## InLa2 in Cmcm
GGA-PBEsol results
remark: without LO-TO splitting
top optical phonon: 129 cm-1

## InNiF₆ in R3̄, uniaxial [0001] strain of +1.5%
GGA-PBEsol results
remark: doubtful; without LO-TO splitting
top optical phonon: 568 cm-1

## Pt₄GaSi in P4/mmm
GGA-PBEsol results
remark: without LO-TO splitting
top optical phonon: 378 cm-1

## MgRhCuIn in Pmmm
GGA-PBEsol results
remark: without LO-TO splitting
top optical phonon: 295 cm-1